First-principles data

NbW$_{2}$Mo (Pm), +1.5% uniaxial strain along [100]
functional: r2SCAN
cell volume per atom: 16.4 Å3/atom